tetragonal BaGeAs2 (#122) was studied in r²SCAN + spin-orbit coupling, where its valence spin splitting equals 5 meV, its valence spin splitting coefficient α equals 0.20 eV Å and its conduction spin splitting equals 14 meV.

Within r²SCAN + spin-orbit coupling, Li6AsS5I (Cc) is found to have a valence spin splitting of 0.00 meV and a conduction spin splitting of 0.00 meV.

Within r²SCAN + spin-orbit coupling, orthorhombic YScO3 (yttrium scandium oxide) (#74) is found to have a valence spin splitting of 0.00 meV, a valence spin splitting coefficient α of 0.00 eV Å, a conduction spin splitting of 0.00 meV and a conduction spin splitting coefficient α of 0.00 eV Å.

orthorhombic ordered Ga0.25Al0.75N (#31) was studied in r²SCAN + spin-orbit coupling, where its valence spin splitting equals 0.00 meV and its conduction spin splitting equals 0.00 meV.